DFT results

Sr3Mg2In4 [C2/m] / DFT-r2SCAN / states at the Fermi level per eV per atom of its element (Sr 4d) 0.47 / states at the Fermi level per eV per atom of its element (In 5s) 0.020 / states at the Fermi level per eV per atom of its element (In 5p) 0.59
EuCd(OH)2Cl2 [P3m1] / DFT-r2SCAN / interband ε2 (0.5 eV) 6.3 / interband ε2 (0.75 eV) 1.3 / interband ε2 (1 eV) 0.59 / interband ε2 (1.25 eV) 0.38 / interband ε2 (1.5 eV) 0.36 / interband ε2 (2 eV) 0.55